When the loss of one Cl atom from adsorbed CH3Cl to the Mo(111) surface, leaving CH3* and Cl* is calculated with harmonic transition-state theory on rev-vdW-DF2 (remark: this method missed its lab check on barriers), the base-10 logarithm of the forward reaction rate constant in s⁻¹ at 200 °C is 9.8, the base-10 logarithm of the forward reaction rate constant in s⁻¹ at 300 °C is 10.2, the base-10 logarithm of the forward reaction rate constant in s⁻¹ at 400 °C is 10.5, the log10 of the reverse rate constant in s⁻¹ at 300 °C, per site at unit coverages is -10.3 and the log₁₀ of the surface reaction probability per collision from the gas phase at 300 °C is -0.2.

When a shorted capacitor of tetragonal (P4mm) KNbO3 (001) between Pd(001) electrodes (16 cation planes thick, ending in NbO2 below and KO above, fcc Pd strained to fit the film, abrupt single-domain model, polarized toward the top interface, reached by spontaneous reversal from the opposite polarity, planes counted from the interface that the polarization points away from) is calculated with r2SCAN+rVV10 (remark: not checked against measurements), the out-of-plane polar shift between the cation and anion sublattices at cation layer 1 is 0.09 Å, the out-of-plane polar shift between the cation and anion sublattices at cation layer 2 is 0.13 Å, the out-of-plane polar shift between the cation and anion sublattices at cation layer 3 is 0.17 Å, the out-of-plane polar shift between the cation and anion sublattices at cation layer 4 is 0.12 Å, the out-of-plane polar shift between the cation and anion sublattices at cation layer 5 is 0.17 Å and the out-of-plane polar shift between the cation and anion sublattices at cation layer 6 is 0.12 Å.